At the ωB97M-V//ωB97X-D3(BJ) level, the pre-reactive complex for the protonolysis reaction W(NH$_{2}$)Cl$_{4}$ + NH$_{3}$ → W(NH$_{2}$)$_{2}$Cl$_{3}$ + HCl in the gas phase (doublet) (remark: not checked against measurements; strong spin-orbit coupling is left out) shows a 298 K enthalpy referenced to the isolated reactants of -105.0 kJ/mol.